At the transition-state theory on optB88-vdW//r2SCAN+rVV10 (no better than guessing on published processes) level, the initial uptake of tricarbonyl(trimethylenemethane)ruthenium after the inhibitor aniline (100 Pa; a layer with a one-molecule gap in each cell wherever it stays) on bare Ru(0001) versus amorphous SiO2 with 4.1 Si-CH3 per nm² (precursor at 10 Pa) (remark: r2SCAN+rVV10 missed its lab check on sticking probabilities; first steps on ideal surfaces, not a film's selectivity; one patch of a glass that a learned potential made; the slab may have a lower form; this approach missed its lab check on selectivity; uptake on Ru(0001) may be too high; uptake on methylated SiO2 is rough) shows a log10 of the uptake rate on Ru(0001) over that on methylated SiO2 (150 °C) of 15.5, a log10 of the uptake rate on Ru(0001) over that on methylated SiO2 (250 °C) of 12.9 and a log10 of the uptake rate on Ru(0001) over that on methylated SiO2 (350 °C) of 11.2.